formula  symmetry  method  remark  net magnetic moment μ [Bohr magnetons per atom]
Mg8Hg3OsS12  P1  DFT (r2SCAN)  the magnetic order is undecided  0.08
fingerite (Cu11V6O26)  -  r2SCAN+U+rVV10  the magnetic order is undecided  0.02
PrRh2Pb  Pmma  DFT (r2SCAN)  4f moments left out  0.00
HfNb3N6  P21/m  DFT (r2SCAN)  -  0.00
YAl7C32N16H32Br24  C2  r2SCAN+D4  -  0.00
ScHf  P-6m2  DFT (r2SCAN)  the magnetic order is undecided  0.11
La28Pd11Ge  Cm  DFT (r2SCAN)  -  0.01
alpha2-Ti3Al  -  r2SCAN+rVV10  -  0.00
ScRhAl  Pnma  DFT (r2SCAN)  -  0.00
Magnéli phase V7O13  -  r2SCAN+U  -  0.45
CaBeO2  P3121  hybrid DFT (HSE06)  -  0.00
RbAsF6  R-3  r2SCAN+rVV10  -  0.00
CsTa(PO4)2  C2/m  hybrid DFT (HSE06)  -  0.00
K16SnSi7Se8S16  Cm  r2SCAN+rVV10  -  0.00
Zr2Tc3Si4  C2/c  DFT (r2SCAN)  the magnetic order is undecided  0.00
ordered HgSe0.25S0.75  P3121  DFT (r2SCAN)  -  0.00